oxygen vacancy near the a-Al2O3/a-In3GaZn2O8 interface, distance from interface 1 into the amorphous Al2O3: 5.2 Å by DFT-HSE06 (remark: one site in one model; one charge is only metastable; the defect moves or rebonds away from this site; a lower state of another sort isn't counted; a lower structure may be missing; this method missed its lab check) => transition level above valence band of amorphous In3GaZn2O8 (+2/+1) 4.32 eV, transition level above valence band of amorphous In3GaZn2O8 (+2/0) 3.74 eV